Calculated properties

* monoclinic ZrO2 (P21/c), Mn migration by the interstitial mechanism, path: the lowest for long-range travel along one line, charge +3: DFT-HSE06 (remark: not checked against measurements) migration energy ΔEm 2.70 eV
* tetragonal copper dialuminide (#140), vacancy-mediated Rh diffusion, on Al's site, paired with a vacancy of Al: optB86b-vdW on r2SCAN geometries (remark: not checked against measurements; a lower resting form in this method isn't counted; activation energies built on it missed their lab check) 3D migration barrier 0.84 eV, energy of the highest solute–vacancy exchange transition state above the lowest-energy solute–vacancy pair 0.84 eV
* Al adatom on Al/Lu-terminated C15 Al2Lu(110), ideal cut, lowest-energy termination: DFT-r2SCAN (remark: this method missed its lab check on pure metals' adatoms; a lower path may exist; uses lower magnetic states in which it wasn't relaxed; a lower electronic state may exist; this ideal face wouldn't be stable in equilibrium) migration energy Em for motion across [-110] 1.98 eV
* diffusion of the pair of substitutional Si and a vacancy on Ti sites along the Σ3 (111)[1-10] symmetric tilt grain boundary in rock-salt TiN: DFT-r2SCAN (remark: not checked against measurements) ΔEm ([1-10]) 3.53 eV, ΔEm ([11-2]) 3.53 eV, migration barrier along the easiest direction, referenced to bulk -0.17 eV, migration barrier in the easiest direction minus the bulk's, plus the segregation energy -0.04 eV